{"compound": "fluorite CaF2", "system": "substitutional Ni impurity at the Ca site (Ni(Ca))", "method": "r2SCAN", "remark": "this charge state isn't settled", "nearest-neighbour distance dNN of Ni (neighbour: F), charge +2 [Å]": 1.80, "displacement of Ni from the lattice site in charge state +2 [Å]": 0.00, "nearest-neighbour distance dNN of Ni (neighbour: F), charge +1 [Å]": 2.12, "displacement of Ni from the lattice site in charge state +1 [Å]": 0.00, "nearest-neighbour distance dNN of Ni (neighbour: F), charge 0 [Å]": 2.10, "displacement of Ni from the lattice site in charge state 0 [Å]": 0.00}